Simulation summary

Cd3ZnTe2Se2 (Cmm2) / SCAN (remark: doubtful: it includes the strain energy of another functional's geometry) / E_mix (ref. Cd3ZnTe4 and Cd3ZnSe4, both P-43m): 16.36 meV atom⁻¹
ordered Cd0.75Zn0.25Te0.75Se0.25 (R3m) / DFT (PBE) / E_mix (ref. Cd3ZnTe4 and Cd3ZnSe4, both P-43m): 11.15 meV atom⁻¹ / directionally averaged hole effective mass (harmonic mean): 0.178 mₑ